DFT results

formula & space group & case & method & remark & result \\
\hline
AuSbS$_2$ & P3m1 & under 1 GPa pressure & PW91 & doubtful: the gap is so narrow that the bands may be crossed or inverted & calculated band gap 0.13 eV \\
Sr$_2$SnZrS$_2$O$_4$ & I4/m & - & DFT-LDA & - & volume 16.3 Å³/atom \\